Compound, Symmetry, System, Functional, Remark, Ionization energy (IE) calculated with a semilocal XC functional [eV], EA (semi-local DFT) [eV]
NaHoGe2Te4, Pbam, "(010) slab, against: TiO2", r²SCAN+rVV10, 4f levels left out, 4.74, 3.76
Rb4Y3BiO8, P63/mmc, (10-11) slab, r²SCAN+rVV10, about 0.5 eV more on a face of like energy; a learned potential puts a cut that couldn't be used 0.08 J/m² lower, 3.81, 0.67
CsSi, I41/acd, (112) slab, r²SCAN+rVV10, -, 2.10, 0.76
K2Ba3Hf2O5ClF5, P4/nmm, "(001) slab, against: CdTe", DFT-r2SCAN, -, 5.12, 1.03